Calculated properties

Experiment gives SnSe2 (P-3m1) a band gap of 1.0 eV (n-type). Calculations on tin diselenide (space group Pbca, no. 61) with DFT-LDA yield a calculated bandgap of 0.00 eV.
Calculations on BiO₆Pb₂Sc (space group Fm3̄m, no. 225) (in the Ba₂ScBiO₆ lattice) with HSE06 hybrid DFT yield a calculated bandgap of 3.40 eV.
With r2SCAN meta-GGA, we obtain for BrHILu (space group P3m1, no. 156) a calculated bandgap of 3.55 eV.
With vdW-DF2, we obtain for Al₂Ni₄SnY (space group R3̄m, no. 166) a calculated bandgap of 0.00 eV.